compound & space group & case & theory & remark & result \\
\hline
orthorhombic Ta$_{2}$O$_{5}$ & Cmmm, no. 65 & +1.5% biaxial strain parallel to (001) & DFT (PBE) & - & hole conductivity effective mass (directional harmonic mean) 2.303 m_0; strain energy 10.06 meV per atom; average in-plane stress (tensile positive) 7.667 GPa \\
rhombohedral CdHgSTe & R3m, no. 160 & -3% biaxial strain parallel to (0001) & DFT (PBE) & - & cell volume per atom 30.2 Å^3/atom \\
monoclinic Ru$_{2}$PS$_{2}$Br & P2$_{1}$, no. 4 & - & DFT-LDA & without LO-TO splitting & top zone-centre optical mode 464 1/cm \\
tetragonal Cs$_{2}$LiAsI$_{6}$ & P4/mmm, no. 123 & +1% biaxial strain parallel to (001) & PET-MAD-S 1.6 (machine-learned potential) & - & cell volume per atom 40.9 Å^3/atom \\